With PBE0-D3(BJ)/SMD//B3LYP-D4, we obtain for aqueous silicon–hydrogen bond oxidation in the Si(SiH3)3–H cluster model of Si with HO2⁻ as the oxidant (one-step oxidation, [etchant] = 1 M, 6 extra explicit H2O) (remark: this method missed its lab check) a Gibbs energy of the reactant complex relative to the separated reactants (25 °C) of 21.9 kJ/mol, a Gibbs energy of the transition state relative to the separated reactants (Si-O forms, H-O forms, Si-H breaks and O-O breaks, 25 °C) of 88.8 kJ/mol and a Gibbs energy of the product complex relative to the separated reactants (25 °C) of -396.6 kJ/mol. Calculations on NH3-assisted oxidation of Si(OSiH3)(SiH3)2-H at its Si-H bond by H2O2 in aqueous solution (Si native oxide cluster model) (3 additional explicit water molecules, 1 M preassociated etchant, stepwise oxidation) with ωB97M-V/C-PCM//B3LYP-D4 (remark: this method missed its lab check) yield a Gibbs energy of the reactant complex relative to the separated reactants (25 °C) of 38.9 kJ/mol, a Gibbs energy of the first transition state relative to the separated reactants (Si-O forms and H transfer, 25 °C) of 37.9 kJ/mol, a Gibbs energy of the intermediate relative to the separated reactants (adduct, 25 °C) of 31.5 kJ/mol and a Gibbs energy of the product complex relative to the separated reactants (25 °C) of -412.7 kJ/mol. Calculations on water-induced Si–O bond scission in aqueous SiF3-OSi(OH)3 (a molecular model of SiO2) (associative route in pure H₂O, 2 explicit waters in addition to the reactants) with PBE0-D3(BJ)/SMD//B3LYP-D4 (remark: this method missed its lab check) yield a Gibbs energy of the reactant complex relative to the separated reactants (25 °C) of 8.1 kJ/mol, a Gibbs energy of the first transition state relative to the separated reactants (Si-O forms, 25 °C) of 20.4 kJ/mol, a Gibbs energy of the first intermediate relative to the separated reactants (adduct, 25 °C) of 2.7 kJ/mol, a Gibbs energy of the second transition state relative to the separated reactants (H transfer, 25 °C) of 8.0 kJ/mol, a Gibbs energy of the second intermediate relative to the separated reactants (adduct, 25 °C) of 6.6 kJ/mol and a Gibbs energy of the third transition state relative to the separated reactants (H transfer, 25 °C) of 25.6 kJ/mol. With PBE0-D3(BJ)/SMD//B3LYP-D4, we obtain for H3O⁺-mediated hydrolytic rupture of the Ti–N bond of the oxidized titanium nitride surface model Ti(OH)3-NHTi(OH)3 in aqueous acid (3 more waters included explicitly, 1 mol dm⁻³ etchant, proceeds by hydrolysis) (remark: this method missed its lab check; includes the metal's uptake of water; the metal may hold too few waters; forms with a further bridge, which can be much lower, were left out) a Gibbs energy of the reactant complex relative to the separated reactants (25 °C) of -31.3 kJ/mol and a Gibbs energy of the product complex relative to the separated reactants (25 °C) of -87.9 kJ/mol. With ωB97M-V/C-PCM//B3LYP-D4, we obtain for the aqueous cleavage of the In-N bond of In(OH)F(H2O)-NHIn(OH)2(H2O) (a cluster model of InN) by HCl (3 further explicit waters, etchant at 1 mol/L, its parts already together, a path on which the metal first binds the new group) (remark: this method missed its lab check; includes the metal's uptake of water; the metal may hold too few waters; forms with a further bridge, which can be much lower, were left out) a Gibbs energy of the reactant complex relative to the separated reactants (25 °C) of -121.2 kJ/mol, a Gibbs energy of the intermediate relative to the separated reactants (with the bond whole and a new group other than water on the metal, 25 °C) of -144.5 kJ/mol, a Gibbs energy of the second transition state relative to the separated reactants (In-N breaks and H transfer, 25 °C) of -73.6 kJ/mol and a Gibbs energy of the product complex relative to the separated reactants (25 °C) of -160.3 kJ/mol. With DLPNO-CCSD(T)/CBS//B3LYP-D4 plus ωB97M-V/SMD solvation, we obtain for the Si-H bond of Si(SiH3)F2-H, a model cluster for silicon, oxidized by aqueous H2O2 in the presence of HF (3 additional explicit water molecules, 1 M preassociated etchant, stepwise oxidation) (remark: this method missed its lab check) a Gibbs energy of the reactant complex relative to the separated reactants (25 °C) of 26.2 kJ/mol, a Gibbs energy of the intermediate relative to the separated reactants (adduct, 25 °C) of 49.2 kJ/mol, a Gibbs energy of the second transition state relative to the separated reactants (H-O forms, Si-H breaks, O-O breaks and H transfer, 25 °C) of 87.3 kJ/mol and a Gibbs energy of the product complex relative to the separated reactants (25 °C) of -457.4 kJ/mol. With ωB97M-V/SMD//B3LYP-D4, we obtain for cleavage of the Si(OH)F-Si back bond (the Si-Si bond) by water with H3PO4 as helper on an edge of a ten-atom Si cluster capped with H, representing a Si(100) face, in aqueous solution (3 added explicit waters, c(etchant) = 1 mol/L, along the associative path) (remark: this method missed its lab check) a Gibbs energy of the reactant complex relative to the separated reactants (25 °C) of 9.6 kJ/mol, a Gibbs energy of the first intermediate relative to the separated reactants (adduct, 25 °C) of 81.8 kJ/mol, a Gibbs energy of the second transition state relative to the separated reactants (Si-Si breaks, 25 °C) of 83.9 kJ/mol, a Gibbs energy of the second intermediate relative to the separated reactants (with the bond broken and a new group on the center, 25 °C) of 67.2 kJ/mol, a Gibbs energy of the third transition state relative to the separated reactants (H transfer, 25 °C) of 75.7 kJ/mol and a Gibbs energy of the product complex relative to the separated reactants (25 °C) of -69.6 kJ/mol. Calculations on Sn–O bond cleavage in SnF3-OSn(OH)3 (a cluster model of SnO2) by HCl in aqueous solution (3 additional explicit water molecules, 1 M preassociated etchant, incoming ligand binds to the metal first) with r²SCAN-D4/SMD//B3LYP-D4 (remark: this method missed its lab check; includes the metal's uptake of water; the metal may hold too few waters; forms with a further bridge, which can be much lower, were left out) yield a Gibbs energy of the reactant complex relative to the separated reactants (25 °C) of -146.7 kJ/mol, a Gibbs energy of the first transition state relative to the separated reactants (Sn-Cl forms, 25 °C) of -111.5 kJ/mol, a Gibbs energy of the intermediate relative to the separated reactants (with the bond whole and a new group other than water on the metal, 25 °C) of -206.2 kJ/mol, a Gibbs energy of the second transition state relative to the separated reactants (Sn-O breaks, 25 °C) of -138.3 kJ/mol and a Gibbs energy of the product complex relative to the separated reactants (25 °C) of -169.2 kJ/mol. Calculations on the aqueous cleavage of the Si-O bond of Si(CH3)F2-OSiH3 (a cluster model of a low-k organosilicate) by water (3 further explicit waters, in pure water, associative path) with ωB97M-V/C-PCM//B3LYP-D4 (remark: this method missed its lab check) yield a Gibbs energy of the reactant complex relative to the separated reactants (25 °C) of 26.6 kJ/mol, a Gibbs energy of the first transition state relative to the separated reactants (Si-O forms, 25 °C) of 48.3 kJ/mol, a Gibbs energy of the intermediate relative to the separated reactants (adduct, 25 °C) of 46.7 kJ/mol, a Gibbs energy of the second transition state relative to the separated reactants (Si-O breaks and 3 H transfers, 25 °C) of 84.9 kJ/mol and a Gibbs energy of the product complex relative to the separated reactants (25 °C) of 32.0 kJ/mol. With LC-ωPBE-D3(BJ)/SMD//B3LYP-D4, we obtain for Si–O bond cleavage in Si(OH)2F-OSiH3 (a cluster model of SiO2) by HF in aqueous solution (6 added explicit waters, c(etchant) = 1 mol/L, along the associative path) (remark: this method missed its lab check) a Gibbs energy of the reactant complex relative to the separated reactants (25 °C) of 17.3 kJ/mol, a Gibbs energy of the first transition state relative to the separated reactants (Si-F forms, 25 °C) of 39.0 kJ/mol, a Gibbs energy of the first intermediate relative to the separated reactants (adduct, 25 °C) of 22.2 kJ/mol, a Gibbs energy of the second transition state relative to the separated reactants (H transfer, 25 °C) of 40.5 kJ/mol, a Gibbs energy of the second intermediate relative to the separated reactants (adduct, 25 °C) of 36.6 kJ/mol and a Gibbs energy of the third transition state relative to the separated reactants (Si-O breaks, 25 °C) of 42.4 kJ/mol. Calculations on the aqueous cleavage of the Mo-O bond of MoO2(OH)-OMoO2OH (a cluster model of MoO3) by water (1 further explicit water, in pure water, hydrolysis) with ωB97M-V/C-PCM//B3LYP-D4 (remark: this method missed its lab check; includes the metal's uptake of water; the metal may hold too few waters; forms with a further bridge, which can be much lower, were left out) yield a Gibbs energy of the reactant complex relative to the separated reactants (25 °C) of -24.2 kJ/mol, a Gibbs energy of the transition state relative to the separated reactants (Mo-O breaks and 2 H transfers, 25 °C) of 23.7 kJ/mol and a Gibbs energy of the product complex relative to the separated reactants (25 °C) of 21.6 kJ/mol. With ωB97M-V/SMD//B3LYP-D4, we obtain for the cleavage of the Ti–O bond by aqueous H2PO4⁻ in the Ti(OH)3-OTi(OH)3 cluster model of TiO2 (3 additional explicit waters, etchant concentration 1 mol/L, via initial coordination of the entering group to the metal) (remark: this method missed its lab check; includes the metal's uptake of water; the metal may hold too few waters; forms with a further bridge, which can be much lower, were left out) a Gibbs energy of the reactant complex relative to the separated reactants (25 °C) of -12.1 kJ/mol, a Gibbs energy of the intermediate relative to the separated reactants (with the bond whole and a new group other than water on the metal, 25 °C) of -41.4 kJ/mol, a Gibbs energy of the second transition state relative to the separated reactants (Ti-O breaks, 25 °C) of 7.3 kJ/mol and a Gibbs energy of the product complex relative to the separated reactants (25 °C) of -1.3 kJ/mol. Calculations on the aqueous cleavage of the Si-O bond of Si(OH)3-OB(OH)3⁻ (a cluster model of borosilicate glass) by F⁻ with NH4⁺ (associative reaction path, 1 M etchant as a preformed complex, 3 added explicit waters) with ωB97M-V/C-PCM//B3LYP-D4 (remark: this method missed its lab check) yield a Gibbs energy of the reactant complex relative to the separated reactants (25 °C) of -10.5 kJ/mol, a Gibbs energy of the first transition state relative to the separated reactants (Si-F forms, 25 °C) of 38.5 kJ/mol, a Gibbs energy of the first intermediate relative to the separated reactants (adduct, 25 °C) of 26.1 kJ/mol, a Gibbs energy of the second intermediate relative to the separated reactants (adduct, 25 °C) of 20.2 kJ/mol, a Gibbs energy of the third transition state relative to the separated reactants (Si-O breaks, 25 °C) of 27.7 kJ/mol and a Gibbs energy of the product complex relative to the separated reactants (25 °C) of 21.6 kJ/mol. Calculations on the wet-etch step in which aqueous F⁻ breaks the Si-Ge bond of the SiGe cluster model Si(GeH3)(OH)2-GeH3 (6 added explicit waters, c(etchant) = 1 mol/L, along the associative path) with LC-ωPBE-D3(BJ)/SMD//B3LYP-D4 (remark: this method missed its lab check) yield a Gibbs energy of the reactant complex relative to the separated reactants (25 °C) of 7.1 kJ/mol, a Gibbs energy of the first transition state relative to the separated reactants (Si-F forms, 25 °C) of 39.2 kJ/mol, a Gibbs energy of the first intermediate relative to the separated reactants (adduct, 25 °C) of 27.5 kJ/mol, a Gibbs energy of the second transition state relative to the separated reactants (Si-Ge breaks, 25 °C) of 46.1 kJ/mol, a Gibbs energy of the second intermediate relative to the separated reactants (with the bond broken and a new group on the center, 25 °C) of 25.2 kJ/mol and a Gibbs energy of the third transition state relative to the separated reactants (H transfer, 25 °C) of 27.5 kJ/mol. Calculations on the aqueous cleavage of the Si-O bond of Si(OH)3-OH by water (helped by H2PO4⁻) (3 added explicit waters, c(etchant) = 1 mol/L, along the associative path) with ωB97M-V/SMD//B3LYP-D4 (remark: this method missed its lab check) yield a Gibbs energy of the reactant complex relative to the separated reactants (25 °C) of 1.9 kJ/mol, a Gibbs energy of the first intermediate relative to the separated reactants (adduct, 25 °C) of 59.1 kJ/mol, a Gibbs energy of the second transition state relative to the separated reactants (H transfer, 25 °C) of 59.4 kJ/mol, a Gibbs energy of the second intermediate relative to the separated reactants (adduct, 25 °C) of 48.7 kJ/mol, a Gibbs energy of the third transition state relative to the separated reactants (Si-O breaks, 25 °C) of 53.3 kJ/mol and a Gibbs energy of the product complex relative to the separated reactants (25 °C) of 11.4 kJ/mol. Calculations on the aqueous cleavage of the Si-O bond of Si(OH)2F-OSiH3 (a cluster model of SiO2) by H3PO4 (6 further explicit waters, etchant at 1 mol/L, associative path) with ωB97M-V/SMD//B3LYP-D4 (remark: this method missed its lab check) yield a Gibbs energy of the reactant complex relative to the separated reactants (25 °C) of 25.8 kJ/mol, a Gibbs energy of the first transition state relative to the separated reactants (Si-O forms, 25 °C) of 43.1 kJ/mol, a Gibbs energy of the first intermediate relative to the separated reactants (adduct, 25 °C) of 34.3 kJ/mol, a Gibbs energy of the second transition state relative to the separated reactants (H transfer, 25 °C) of 57.4 kJ/mol, a Gibbs energy of the second intermediate relative to the separated reactants (adduct, 25 °C) of 53.9 kJ/mol and a Gibbs energy of the third transition state relative to the separated reactants (Si-O breaks, 25 °C) of 63.0 kJ/mol.